Computed values

We ran DFT (PBE) on TaVW2 (P2/m) (remark: without LO-TO splitting) and found that its highest zone-center phonon is 276 cm⁻¹.
We ran DFT (PBEsol) on ScCdInO4 (R3m) ((0001) biaxial strain, ε = +2.4%) and found that its lattice constant a is 3.538 Å, its lattice constant c is 27.29 Å, its density is 5.661 g/cm³, its mean distance to the nearest neighbour is 2.125 Å, its shortest distance from In to its first shell of neighbours is 2.256 Å and its longest distance from In to its first shell of neighbours is 2.268 Å.
We ran DFT (PBE) on CdMn3Te4 (P-3m1) (remark: not the ground state) and found that its formation energy is -0.08 eV per atom.
When EuAu4Si2 (P42/mmc) is calculated with PBE+U, the lattice constant a is 4.510 Å and the lattice constant c is 26.86 Å.